{"formula": "B4 magnesia", "case": "+1% biaxial strain in the (10-10) plane", "xc": "rigid-ion Morse (force field)", "E_strain [meV atom⁻¹]": 0.790, "⟨σ∥⟩ (tension positive) [GPa]": 1.075}
{"formula": "LiHgP", "sg": "F4̄3m, No. 216", "case": "+3% biaxial strain in the (111) plane, other dimensions held", "xc": "DFT-LDA", "E_strain [meV atom⁻¹]": 14.65, "⟨σ∥⟩ (tension positive) [GPa]": 4.095}
{"formula": "carbon", "case": "two-dimensional (2D) nanosheet, +2.25% uniaxial strain in its plane, at right angles to a shortest lattice vector", "xc": "PET-MAD-S 1.6 (machine-learned potential)", "E_strain [meV atom⁻¹]": 11.66, "uniaxial stress as force per unit width (positive for tension) [N/m]": 6.308}
{"formula": "SnTe", "case": "sheet, +0.75% uniaxial strain in its plane, at right angles to a shortest lattice vector", "xc": "DFT (PBEsol)", "E_strain [meV atom⁻¹]": 0.296, "uniaxial stress as force per unit width (positive for tension) [N/m]": 0.257}
{"formula": "B₂NAs", "sg": "P4̄m2, No. 115", "case": "-1% uniaxial strain along [001]", "xc": "DFT (PBE)", "E_strain [meV atom⁻¹]": 1.222, "σ (uniaxial, tension positive) [GPa]": -3.907}
{"formula": "ordered W₀.₂₅Mo₀.₇₅S₂", "sg": "P6̄m2, No. 187", "case": "-2.4% biaxial strain in the (0001) plane, other dimensions held", "xc": "TPSS", "remark": "doubtful: it includes the strain energy of another functional's geometry", "E_strain [meV atom⁻¹]": 1.987}
{"formula": "Co₃PtNi₃", "sg": "R3m, No. 160", "case": "-2% uniaxial strain along [0001]", "xc": "PET-OMat-S (machine-learned potential)", "E_strain [meV atom⁻¹]": 4.763, "σ (uniaxial, tension positive) [GPa]": -6.560}
{"formula": "LaCrGe₃", "sg": "P6₃/mmc, No. 194", "case": "-2% biaxial strain in the (0001) plane", "xc": "CHGNet 0.3.0 (machine-learned potential)", "E_strain [meV atom⁻¹]": 5.324, "⟨σ∥⟩ (tension positive) [GPa]": -2.192}
{"formula": "GaAl₆PAs₆", "sg": "Imm2, No. 44", "case": "+3% shear strain between [010] and [100]", "xc": "PET-OMat-S+D3(BJ) (machine-learned potential)", "E_strain [meV atom⁻¹]": 1.824, "shear stress [GPa]": 0.837}
{"formula": "lithium iodate", "sg": "P6₃, No. 173", "case": "+1% biaxial strain in the (0001) plane", "xc": "DFT (PBE)", "E_strain [meV atom⁻¹]": 0.536, "⟨σ∥⟩ (tension positive) [GPa]": 0.968}
{"formula": "Mn₆RuPdN₂", "sg": "P4/mmm, No. 123", "case": "+1.5% biaxial strain in the (001) plane", "xc": "SevenNet-0 (machine-learned potential)", "E_strain [meV atom⁻¹]": 1.520, "⟨σ∥⟩ (tension positive) [GPa]": 1.280}
{"formula": "PtPdSi₂", "sg": "P2₁/m, No. 11", "case": "-1.5% uniaxial strain along [100]", "xc": "PET-OMat-S (machine-learned potential)", "E_strain [meV atom⁻¹]": 1.708, "σ (uniaxial, tension positive) [GPa]": -2.227}
{"formula": "TiFeCoPt", "sg": "P4mm, No. 99", "case": "+3% uniaxial strain along [110]", "xc": "PET-OMat-S (machine-learned potential)", "E_strain [meV atom⁻¹]": 7.689, "σ (uniaxial, tension positive) [GPa]": 6.139}
{"formula": "MoSi₇C₈", "sg": "R3m, No. 160", "case": "-0.5% uniaxial strain along [0001]", "xc": "MACE-MPA-0 (machine-learned potential)", "E_strain [meV atom⁻¹]": 0.360, "σ (uniaxial, tension positive) [GPa]": -2.137}
{"formula": "zirconium diselenide", "case": "two-dimensional (2D) nanosheet, -1.2% uniaxial strain along a shortest lattice vector", "xc": "DFT (PBE)", "E_strain [meV atom⁻¹]": 1.212, "uniaxial stress as force per unit width (positive for tension) [N/m]": -0.769}
{"formula": "chalcopyrite ZnGeAs2", "sg": "I-42d", "case": "-1% biaxial strain in the (110) plane", "xc": "PET-MAD-S 1.6 (machine-learned potential)", "E_strain [meV atom⁻¹]": 1.963, "⟨σ∥⟩ (tension positive) [GPa]": -1.414}